Simulation summary

1. AuBaSr (C2/m): r2SCAN+rVV10 average QTAIM charge of Ba 0.98 e, average QTAIM charge of Sr 0.83 e, average QTAIM charge of Au -1.81 e
2. AgAl3Sc3Si2 (P-62m): r2SCAN plasma energy 3.39 eV, RMS Fermi velocity 3.77 ×10⁵ m/s, product of resistivity and mean free path 17.3 ×10⁻¹⁶ Ω m², lowest plasma frequency ωp 2.30 eV, maximum Drude plasma frequency 3.83 eV, resistivity–mean free path product along the best axis 13.8 ×10⁻¹⁶ Ω m²